Calculated properties

crystal	case	theory	remark	Gibbs free energy at 25 °C of the upper point relative to the lower point (points taken from the ωB97M-V barrier) [kJ/mol]
aqueous cleavage of the Si-O bond of Si(OH)2-O in the ring Si(OH)2O(SiH2O)4 (a cluster model of SiO2) by HF	3 further explicit waters, etchant at 1 mol/L, associative path	B3LYP-D4/C-PCM	this method missed its lab check	53.0